Relaxed structures from a DFT study of these cases:
- tetrakis(dimethylamido)hafnium adsorbed on a full inhibitor layer of 1-hexene (bound by BuCHCH2 → C6H11* + ½ H2; 4.4 per nm²) on bare Ru(0001)
- the reaction Hf(NMe2)4 → C8H23HfN4* + H* (by C-H scission; Hf(NMe2)4 = tetrakis(dimethylamido)hafnium) at a full inhibitor layer of 1-hexene (bound by BuCHCH2 → C6H11* + ½ H2; 4.4 per nm²) on bare Ru(0001)
- the reaction Hf(NMe2)4 → Hf(NMe2)3* + NMe2* (Hf(NMe2)4 = tetrakis(dimethylamido)hafnium) at a full inhibitor layer of 1-hexene (bound by BuCHCH2 → C6H11* + ½ H2; 4.4 per nm²) on bare Ru(0001)
- tetrakis(dimethylamido)hafnium adsorbed on a full inhibitor layer of 1-hexene (bound by BuCHCH2 → C6H11* + ½ H2; 4.4 per nm²), less one molecule per cell, on bare Ru(0001)
- the reaction Hf(NMe2)4 → C8H23HfN4* + H* (by C-H scission; Hf(NMe2)4 = tetrakis(dimethylamido)hafnium) at a full inhibitor layer of 1-hexene (bound by BuCHCH2 → C6H11* + ½ H2; 4.4 per nm²), less one molecule per cell, on bare Ru(0001)
- the reaction Hf(NMe2)4 → Hf(NMe2)3* + NMe2* (Hf(NMe2)4 = tetrakis(dimethylamido)hafnium) at a full inhibitor layer of 1-hexene (bound by BuCHCH2 → C6H11* + ½ H2; 4.4 per nm²), less one molecule per cell, on bare Ru(0001)

They can include metastable forms and reference structures, such as a clean host or a free molecule. Learned potentials proposed many of the starting structures, and made any amorphous part.

A slab (C44H90HfN4Ru100), relaxed in r2SCAN+rVV10 with the first 50 atoms held:
239
Lattice="13.485 0 0 -6.7425 11.6784 0 0 0 30" pbc="T T F"
Ru 0 1.557 6
Ru 2.697 1.557 6
Ru 5.394 1.557 6
Ru 8.091 1.557 6
Ru 10.788 1.557 6
Ru -1.349 3.893 6
Ru 1.348 3.893 6
Ru 4.045 3.893 6
Ru 6.742 3.893 6
Ru 9.439 3.893 6
Ru -2.697 6.229 6
Ru 0 6.229 6
Ru 2.697 6.229 6
Ru 5.394 6.229 6
Ru 8.091 6.229 6
Ru -4.046 8.564 6
Ru -1.349 8.564 6
Ru 1.348 8.564 6
Ru 4.045 8.564 6
Ru 6.742 8.564 6
Ru -5.394 10.9 6
Ru -2.697 10.9 6
Ru 0 10.9 6
Ru 2.697 10.9 6
Ru 5.394 10.9 6
Ru 1.348 0.779 8.126
Ru 4.045 0.779 8.126
Ru 6.742 0.779 8.126
Ru 9.439 0.779 8.126
Ru 12.136 0.779 8.126
Ru 0 3.114 8.126
Ru 2.697 3.114 8.126
Ru 5.394 3.114 8.126
Ru 8.091 3.114 8.126
Ru 10.788 3.114 8.126
Ru -1.349 5.45 8.126
Ru 1.348 5.45 8.126
Ru 4.045 5.45 8.126
Ru 6.742 5.45 8.126
Ru 9.439 5.45 8.126
Ru -2.697 7.786 8.126
Ru 0 7.786 8.126
Ru 2.697 7.786 8.126
Ru 5.394 7.786 8.126
Ru 8.091 7.786 8.126
Ru -4.046 10.121 8.126
Ru -1.349 10.121 8.126
Ru 1.348 10.121 8.126
Ru 4.045 10.121 8.126
Ru 6.742 10.121 8.126
Ru 2.693 1.549 10.246
Ru 10.783 1.544 10.241
Ru -0.003 1.572 10.242
Ru 5.378 1.556 10.227
Ru -1.344 3.9 10.24
Ru 1.348 3.908 10.21
Ru 6.739 3.884 10.248
Ru -2.705 6.217 10.191
Ru 2.709 6.221 10.188
Ru 5.393 6.234 10.247
Ru 4.044 8.543 10.243
Ru -1.352 8.552 10.232
Ru -2.704 10.906 10.232
Ru 0.008 10.911 10.249
Ru 2.694 10.907 10.227
Ru 8.088 1.556 10.262
Ru 4.069 3.893 10.276
Ru 9.427 3.907 10.261
Ru 0.014 6.225 10.26
Ru 8.113 6.221 10.286
Ru -4.043 8.564 10.263
Ru 1.365 8.562 10.262
Ru 6.735 8.567 10.256
Ru -5.406 10.918 10.264
Ru 5.399 10.895 10.252
Ru 1.362 0.828 12.341
Ru 6.773 0.78 12.32
Ru 9.398 0.797 12.286
Ru 0 3.113 12.328
Ru 2.674 3.104 12.266
Ru 8.106 3.126 12.299
Ru 10.754 3.063 12.293
Ru -1.337 5.445 12.308
Ru 1.32 5.426 12.349
Ru 6.738 5.446 12.298
Ru 4.063 5.451 12.317
Ru 0.013 7.781 12.272
Ru 8.062 7.788 12.294
Ru -1.334 10.093 12.277
Ru 4.042 10.124 12.288
Ru 6.701 10.112 12.318
Ru 3.983 0.79 12.369
Ru 12.112 0.801 12.371
Ru 5.421 3.13 12.382
Ru 9.414 5.437 12.416
Ru 5.487 7.815 12.366
Ru -2.67 7.855 12.422
Ru 1.33 10.098 12.392
Ru 2.703 7.821 12.457
Ru -4.023 10.135 12.453
H -5.436 10.926 13.324
C 5.275 1.492 13.745
C -2.669 6.325 13.722
C 2.671 6.233 13.755
C -2.649 9.255 13.866
C 2.637 9.254 13.876
H 6.177 0.764 14.049
C -0.422 1.961 13.966
H 3.687 5.688 14.087
H -1.64 5.795 14.063
H -1.651 9.811 14.118
C 11.662 1.826 14.221
H 11.061 2.807 14.153
H 3.544 9.839 14.247
H 7.01 5.706 14.329
C 1.582 5.73 14.525
C 5.727 8.205 14.534
C 5.323 2.636 14.584
C 9.804 5.976 14.635
C 1.449 9.537 14.589
H 0.288 1.486 14.658
H 4.679 7.904 14.7
H 0.758 8.701 14.731
H 5.814 9.291 14.708
C -3.671 9.727 14.701
H 2.27 3.722 14.8
H 4.378 3.072 14.905
H 0.853 6.458 14.888
H 9.059 6.739 14.86
H -4.488 9.043 14.942
H 10.012 0.725 14.992
H 1.41 11.588 15.187
C 11.02 1.007 15.32
H 0.641 4.016 15.344
C 1.644 4.459 15.332
H 5.539 5.685 15.346
C 6.562 6.086 15.297
H 11.575 0.07 15.432
H 7.153 1.952 15.436
H 7.055 3.684 15.37
N 6.64 7.507 15.389
H -2.534 11.384 15.409
H 10.847 4.312 15.45
C 6.457 2.791 15.571
H -4.25 11.586 15.611
C 1.356 10.6 15.655
C -3.447 10.845 15.681
C 10.176 5.102 15.798
H -0.737 10.208 15.825
H -6.361 11.053 16.012
H 7.176 5.614 16.071
H 9.302 4.612 16.243
H -1.826 6.567 16.329
H 2.235 10.523 16.308
C 0.085 10.486 16.489
H 10.265 2.603 16.552
H 3.908 8.79 16.571
C 10.913 1.729 16.662
C 2.146 4.589 16.769
H 3.184 4.951 16.776
H 2.623 2.505 16.921
C -2.563 5.941 16.851
H -0.175 11.469 16.892
H 11.898 2.118 16.951
C 5.942 2.808 17.011
H 2.879 7.425 16.987
H 12.95 0.38 17.145
H 5.135 2.072 17.109
H -2.658 9.465 17.139
C -3.353 10.312 17.115
C -6.494 11.298 17.071
H 5.48 3.782 17.227
H 1.551 5.341 17.305
H -3.262 6.639 17.329
H 0.768 8.614 17.304
H 1.176 0.089 17.427
H -1.153 4.418 17.379
Hf 6.534 8.144 17.382
C 3.588 8.155 17.407
H -4.326 9.906 17.418
H 9.32 0.588 17.512
H 1.006 2.908 17.457
C 2.049 3.248 17.49
C 0.188 9.482 17.639
H 4.848 0.023 17.841
C 10.353 0.842 17.765
H 7.435 1.508 17.822
N 6.663 10.12 17.836
H 4.154 11.567 17.786
H 7.854 3.197 17.927
C -1.835 5.104 17.896
H -0.803 9.097 17.893
H 3.206 0.584 18.005
C 7.019 2.497 18.04
N 4.723 7.519 18.049
H 7.01 5.29 18.143
H 3.039 8.794 18.112
C -2.902 11.375 18.11
H -2.548 4.469 18.434
H -0.306 6.567 18.365
H 8.744 5.287 18.524
N 7.792 7.179 18.644
H 1.795 10.517 18.685
C 7.775 5.739 18.782
C 2.531 3.287 18.932
C -1.044 5.95 18.885
C 0.813 10.084 18.891
H 3.59 3.551 18.985
H 3.587 6.026 19.021
C 10.39 1.503 19.134
H 9.796 2.421 19.139
C 4.328 6.806 19.242
C 6.412 10.439 19.231
H 0.18 10.885 19.285
H 5.576 11.141 19.349
H 11.413 1.774 19.413
H 2.407 2.319 19.425
H -1.697 6.626 19.443
C 6.495 2.517 19.469
H 1.974 4.028 19.51
H -3.772 7.465 19.479
H -4.838 8.869 19.541
H 5.702 1.775 19.596
H -0.511 5.329 19.608
C 8.671 7.784 19.621
C -2.907 10.913 19.56
H 6.071 3.491 19.722
H 5.192 6.329 19.71
H 0.939 9.338 19.679
H -2.343 9.985 19.682
H -6.191 10.9 19.703
H 7.545 5.444 19.817
H 6.167 9.536 19.801
H 9.993 0.846 19.911
H -3.924 10.732 19.916
H 3.872 7.481 19.985
H 7.282 2.293 20.192
H -2.462 11.662 20.219
H 8.382 7.507 20.646

A slab (C36H66Ru100), relaxed in r2SCAN+rVV10 with the first 50 atoms held:
202
Lattice="13.485 0 0 -6.7425 11.6784 0 0 0 27.5" pbc="T T F"
Ru 0 1.557 6
Ru 2.697 1.557 6
Ru 5.394 1.557 6
Ru 8.091 1.557 6
Ru 10.788 1.557 6
Ru -1.349 3.893 6
Ru 1.348 3.893 6
Ru 4.045 3.893 6
Ru 6.742 3.893 6
Ru 9.439 3.893 6
Ru -2.697 6.229 6
Ru 0 6.229 6
Ru 2.697 6.229 6
Ru 5.394 6.229 6
Ru 8.091 6.229 6
Ru -4.046 8.564 6
Ru -1.349 8.564 6
Ru 1.348 8.564 6
Ru 4.045 8.564 6
Ru 6.742 8.564 6
Ru -5.394 10.9 6
Ru -2.697 10.9 6
Ru 0 10.9 6
Ru 2.697 10.9 6
Ru 5.394 10.9 6
Ru 1.348 0.779 8.126
Ru 4.045 0.779 8.126
Ru 6.742 0.779 8.126
Ru 9.439 0.779 8.126
Ru 12.136 0.779 8.126
Ru 0 3.114 8.126
Ru 2.697 3.114 8.126
Ru 5.394 3.114 8.126
Ru 8.091 3.114 8.126
Ru 10.788 3.114 8.126
Ru -1.349 5.45 8.126
Ru 1.348 5.45 8.126
Ru 4.045 5.45 8.126
Ru 6.742 5.45 8.126
Ru 9.439 5.45 8.126
Ru -2.697 7.786 8.126
Ru 0 7.786 8.126
Ru 2.697 7.786 8.126
Ru 5.394 7.786 8.126
Ru 8.091 7.786 8.126
Ru -4.046 10.121 8.126
Ru -1.349 10.121 8.126
Ru 1.348 10.121 8.126
Ru 4.045 10.121 8.126
Ru 6.742 10.121 8.126
Ru -0.004 1.576 10.23
Ru 5.379 1.552 10.231
Ru -1.34 3.89 10.242
Ru 1.336 3.897 10.23
Ru 6.743 3.894 10.23
Ru -2.702 6.222 10.189
Ru 2.703 6.224 10.191
Ru 4.041 8.549 10.248
Ru -1.353 8.551 10.25
Ru 6.745 8.576 10.249
Ru -2.7 10.907 10.233
Ru 2.695 10.902 10.227
Ru 2.71 1.549 10.252
Ru 10.787 1.541 10.268
Ru 8.086 1.55 10.267
Ru 4.063 3.903 10.275
Ru 9.428 3.899 10.25
Ru 0.014 6.227 10.263
Ru 5.397 6.228 10.252
Ru 8.106 6.223 10.277
Ru -4.032 8.557 10.257
Ru 1.365 8.561 10.266
Ru -5.398 10.909 10.257
Ru 0.002 10.907 10.263
Ru 5.4 10.904 10.263
Ru 1.375 0.774 12.324
Ru 6.77 0.79 12.328
Ru 9.42 0.817 12.298
Ru 2.692 3.126 12.265
Ru 8.124 3.119 12.295
Ru 10.745 3.084 12.279
Ru -1.341 5.425 12.311
Ru 4.064 5.459 12.334
Ru 6.729 5.461 12.295
Ru 0.008 7.782 12.284
Ru 5.476 7.785 12.292
Ru 8.031 7.78 12.291
Ru -1.344 10.088 12.303
Ru 4.07 10.1 12.32
Ru 6.731 10.08 12.29
Ru 4.007 0.789 12.381
Ru 12.117 0.765 12.362
Ru -0.004 3.14 12.371
Ru 5.411 3.151 12.36
Ru 1.318 5.426 12.367
Ru 9.409 5.429 12.386
Ru -4.046 10.126 12.382
Ru 1.339 10.119 12.379
Ru -2.683 7.84 12.469
Ru 2.702 7.831 12.477
C 5.295 1.543 13.76
C -0.019 1.662 13.769
C -2.701 6.275 13.756
C 2.667 6.253 13.776
C -2.74 9.282 13.881
C 2.672 9.286 13.87
H 6.242 0.907 14.102
H 0.994 1.151 14.113
H 3.674 5.727 14.128
H -1.662 5.767 14.075
H -1.771 9.845 14.19
H 3.636 9.826 14.208
C 12.378 1.139 14.534
C 5.223 2.75 14.522
C 1.553 5.784 14.533
C 9.752 5.755 14.58
C -3.846 9.73 14.632
C 1.543 9.699 14.607
H 11.601 1.841 14.835
H 4.233 3.07 14.847
H 0.776 8.942 14.774
H -4.636 9.005 14.83
H 2.207 3.785 14.923
H 8.99 6.449 14.933
H 0.833 6.538 14.858
H 7.29 2.783 15.043
H 10.7 3.888 14.976
H 6.587 10.982 15.104
H 8.302 0.105 15.163
H -2.983 11.562 15.319
C 6.338 3.162 15.445
C 1.615 4.568 15.42
H 0.606 4.148 15.515
H 6.425 4.256 15.461
C 10.062 4.61 15.507
H 4.887 11.077 15.521
C 5.813 11.663 15.486
C -3.743 10.838 15.64
C 1.592 10.798 15.645
H -4.689 11.389 15.687
H 9.149 4.075 15.782
H 2.562 10.752 16.157
H -0.494 10.884 16.184
H -1.857 5.74 16.462
H 3.219 5.222 16.707
H 0.027 8.571 16.745
C 0.469 10.694 16.676
H 5.903 1.561 16.807
C 2.197 4.835 16.807
C -2.686 5.086 16.764
C 12.897 0.448 16.902
H 0.325 1.056 16.878
C 6.122 2.633 16.863
H -1.462 3.344 16.955
H -2.476 9.731 16.992
C -3.412 10.3 17.034
H 2.775 2.795 17.147
H 2.459 8.674 17.23
H 12.099 1.11 17.259
H 5.23 3.104 17.294
H 1.618 5.625 17.304
H -4.185 9.585 17.342
H 8.183 2.323 17.365
H 10.129 5.705 17.374
C 0.4 9.354 17.416
H 0.604 11.496 17.411
C -2.128 3.936 17.592
H 7.17 10.352 17.568
H 1.177 3.194 17.744
C 2.202 3.575 17.665
H 4.281 0.387 17.807
C 7.315 2.848 17.783
H 7.582 3.912 17.796
H 5.44 10.332 17.845
H 10.54 3.266 17.887
C 6.327 10.976 17.886
H 2.546 0.356 18.026
C 1.732 8.914 18.011
C -3.298 11.409 18.073
H -0.347 9.438 18.212
H -0.54 5.061 18.543
H 1.612 8.023 18.629
H 2.162 9.701 18.639
C -1.37 4.407 18.826
H 3.796 4.182 19.005
C 2.774 3.798 19.057
H 6.787 1.302 19.211
C 7.05 2.364 19.203
C 6.544 11.461 19.314
H 0.677 0.434 19.379
H -0.955 3.569 19.389
H -2.021 4.973 19.496
C -3.113 10.88 19.488
H 2.795 2.873 19.637
H 2.177 4.527 19.612
H -2.22 10.254 19.56
H 12.424 0.356 19.663
H 6.215 2.909 19.651
H 7.922 2.498 19.847
H -3.968 10.27 19.79
H 6.696 10.63 20.006
H 3.733 0.013 20.212
